compound	symmetry	system	functional	remark	result
(0001) face of beta-Si₃N₄ bearing 6.0 NH₂ and 6.0 NH species per square nanometre	-	Cl atom (in Cl2Hf; bonded to Hf; one of 2 alike) of the adsorbed product of the step N-H* + N-HfCl3* → (N)2HfCl2* + HCl (earlier: HfCl4 binds at N-H and loses Cl as HCl), surface coverage 0.67 nm⁻²	r2SCAN on r2SCAN+rVV10 geometries	the product may have lower forms	Bader charge of Cl (ground state) -0.71 e; Bader charge of Cl (with the core hole, counting its charge) 0.05 e; adsorbate's gain of Bader electrons with the core hole (which overstates the charge transfer) 0.27; range of the initial-state Cl 2p3/2 shifts over the like atoms (highest less lowest) 0.24 eV
aqueous Ge(GeH₃)₂(OH)-H + OH⁻ reaction (Ge–H scission in a cluster model of Ge)	-	3 additional explicit water molecules, 1 M etchant, associative mechanism	ωB97M-V/C-PCM//B3LYP-D4	this method missed its lab check; the change with temperature is unreliable; rough, as its top isn't a saddle; ωB97M-V's barriers for Ge and SiGe are far above those from measured etch rates	log10 of the Eyring rate per bond in s⁻¹ (80 °C, 1 mol/L of etchant) -2.6
adsorbed molybdenum cluster of 3 atoms on clean α-Al₂O₃(0001)	-	minimum-energy configuration found, non-reacted with the surface	PBEsol	the same calculation in r2SCAN+rVV10 missed its lab check; the flat form isn't level	binding energy per atom against isolated adatoms (positive if bound) 2.58 eV; energy to detach one atom as an isolated adatom 3.88 eV; energy per atom relative to the bulk metal 2.94 eV; binding energy per atom against free atoms (positive if bound) 4.18 eV
molybdenum diarsenide	#12	relaxed using the r2SCAN functional, b the shortest axis and a the longest	r2SCAN + Boltzmann transport with a constant mean free path	this method missed its lab check; a component's sign depends on the scattering that is assumed; the bands' parts of the mean Hall coefficient nearly cancel, so unequal scattering could change even its sign; so anisotropic that a polycrystal's value can lie far from the mean	ordinary weak-field Hall coefficient at 295 K (negative if electron-like) (averaged over directions) -2.37 ×10⁻¹⁰ m³/C
a free-standing (-101) film of 8 cation layers cut from monoclinic (P21/c) ZrO2	-	at +3% biaxial strain, bare	one-shot HSE06 on r2SCAN+rVV10 orbitals and geometries	not checked against measurements	surface energy (mean of both faces, relative to the equally strained crystal) 1.20 J/m2; energy relative to the bulk monoclinic (P21/c) phase without strain 437.4 meV per cation; energy of the equally strained crystal that it was cut from relative to the bulk monoclinic (P21/c) phase without strain 85.9 meV per cation
TiO₂:Sr,H (rutile, 1 Sr_Ti + 2 H_i in 8 f.u.)	-	Cm symmetry, lowest in energy of the configurations tested, zero-stress cell, axes as in ideal rutile (a ≤ b), single domain at constant strain and 0 K	r2SCAN+rVV10 with PBEsol's Born charges and ε∞	this method missed its lab check; the rutile cell is partly reconstructed; functionals disagree on how polar it is; undoped rutile TiO2 comes out much too soft	permittivity between fields of ±1 MV/cm (along b) 45.9; polarization induced by 1 MV/cm (along b, in the stiffer sense) 3.85 μC/cm²; energy density stored at 1 MV/cm (along b, in the stiffer sense) 1.91 J/cm³; polarization induced by 1 MV/cm (along b, in the softer sense) 4.11 μC/cm²; energy density stored at 1 MV/cm (along b, in the softer sense) 2.07 J/cm³
aqueous conversion of C4H5O6⁻ (singlet, protonated at alcohol O ×2 and carboxyl O) to C4H5O6⁻ (singlet, closed by a hydrogen bond from an acidic OH to another of its oxygens, protonated at alcohol O ×2 and carboxyl O)	-	ligand, in any protonation state: L-tartrate	PBE0-D3(BJ)/SMD//B3LYP-D4 with no outer waters	not checked against measurements	standard Gibbs energy change at 25 °C -18.5 kJ/mol
initially bare diamond(100), with symmetric dimers (2×1), after adsorbing 7.9 H per nm²	-	reaction 1/2 H2(g) → H(surface), 1.01 nm² cell	rev-vdW-DF2//r2SCAN+rVV10	r2SCAN+rVV10 missed its lab check on metals; r2SCAN+rVV10's magnetism here may be an artefact	mean reaction energy (from zero up to this coverage) -1.94 eV; mean reaction energy (from 4.0 per nm² up to this coverage) -1.93 eV
Co at the Σ11 (113)[11̄0] STGB in fcc Ir	-	sitting substitutionally on Ir positions, solute excess counted as 2.72 solute atoms per nm²	LDA	-	magnetic moment of the Co solute 1.00 μB
atomic S adsorbed on fluorinated monoclinic HfO2(-111), with 18.3 F per nm²	-	coverage 0.76 per nm²	ωB97M-V//r2SCAN+rVV10	not checked against measurements; the surface is metastable, as it has a lower form; a bond of the surface opens	adsorption energy (negative if bound) -1.02 eV
amorphous In-Zn oxide (In:Zn = 1:3)	-	O atom (bonded to 1 In and 3 Zn; 3.32 Å from the defect) at an O vacancy holding one H (charge -1; as H on metal; the missing O was bonded to 3 In and 1 Zn; nearest metals In at 1.7 Å, Zn at 2.0 Å, Zn at 2.2 Å, Zn at 2.7 Å and Zn at 3.0 Å)	r²SCAN	such values missed their lab check; a learned potential made the glass; it may ionize in a larger cell; metals trap two of the electrons, and in HSE06 such forms are almost never as stable as charge +1	quadrupole coupling C_Q of ¹⁷O 3.14 MHz; field-gradient asymmetry η 0.85
O substituting for one Al atom at a depth of 4.3 Å in Al/Rh-terminated RhAl(110)	-	O moves off-site on relaxation	rev-vdW-DF2	-	height of O above the clean surface's top atoms -3.30 Å; displacement of O from the lattice site 1.43 Å; distance from O to the nearest Al 1.80 Å; distance from O to the nearest Rh 2.15 Å; Bader charge of O -1.17 e; largest displacement of a host atom 0.23 Å